{"formula": "hexagonal ZrIr₃B₄", "sg": "P6₃/m, No. 176", "case": "r2SCAN structure", "xc": "LAK", "mean Fermi velocity vF [×10⁵ m/s]": 3.55}
{"formula": "cubic Ca₃Pb", "sg": "Pm3̄m, No. 221", "case": "r2SCAN structure", "xc": "r2SCAN", "remark": "its Fermi surface is small, so slight doping could change this greatly; it has a gap, or nearly one, in some functional, so may be no metal; the lattice has imaginary phonons at 295 K in one or more functionals", "mean Fermi velocity vF [×10⁵ m/s]": 2.59}
{"formula": "SrMg", "sg": "Pm-3m", "case": "r2SCAN structure", "xc": "PBEsol", "mean Fermi velocity vF [×10⁵ m/s]": 5.82}
{"formula": "orthorhombic Y₂Ni₂Sn", "sg": "Immm, No. 71", "case": "r2SCAN structure, axes a < b < c", "xc": "PBEsol", "mean Fermi velocity vF [×10⁵ m/s]": 3.99}
{"formula": "Cu3Au-type Pd₃Sn", "case": "r2SCAN structure", "xc": "HSE06", "mean Fermi velocity vF [×10⁵ m/s]": 6.05}
{"formula": "cubic CsTe₂O₆", "sg": "Fd3̄m, No. 227", "case": "r2SCAN structure", "xc": "PBEsol", "mean Fermi velocity vF [×10⁵ m/s]": 5.82}
{"formula": "Lu5In3", "sg": "P63/mcm", "case": "r2SCAN structure", "xc": "r2SCAN", "remark": "a lower, magnetic state may exist", "mean Fermi velocity vF [×10⁵ m/s]": 2.20}
{"formula": "Sr3Sn5", "sg": "Cmcm", "case": "r2SCAN structure, axes b < a < c", "xc": "r2SCAN", "mean Fermi velocity vF [×10⁵ m/s]": 4.93}